Computed values

| formula | space group | case | theory | mean lateral strain ε_lat [%] |
|---|---|---|---|---|
| SnTiBa₂O₆ | No. 123 | uniaxially strained by +3% along [110] | r2SCAN meta-GGA | -0.634 |
| AlFeLa₂O₆ | No. 148 | uniaxially strained by -1.5% along [0001] | GGA-PBEsol | 2.784 |
| Zn₂Au | No. 139 | uniaxially strained by +2.25% along [110] | GGA-PBEsol | -0.722 |
| AlInCdO₄ | No. 160 | uniaxially strained by -2% along [112̄0] | GGA-PBEsol | 0.661 |
| Cd₂MgTe₃ | No. 156 | uniaxially strained by -1.2% along [112̄0] | GGA-PBEsol | 0.409 |
| SnTiSr₂O₆ | No. 87 | uniaxially strained by +0.75% along [001] | GGA-PBEsol | -0.224 |
| SnMg₂GeO₆ | No. 146 | uniaxially strained by +0.8% along [11̄00] | GGA-PBEsol | -0.226 |
| Mg2HfSiO6 | R3 | -1.2% uniaxial strain along [0001] | GGA-PBE | 0.176 |
| TiNbSr₂O₆ | No. 123 | uniaxially strained by +0.8% along [001] | GGA-PBE | -0.165 |
| Ni2In-type SnMn₂ | - | uniaxially strained by -0.5% along [11̄00] | GGA-PBE | 0.158 |
| InGaAl2P4 | R3m | -0.75% uniaxial strain along [0001] | GGA-PBEsol | 0.168 |
| tetragonal PbTiO3 | P4mm | -0.8% uniaxial strain along [110] | GGA-PBEsol | 0.724 |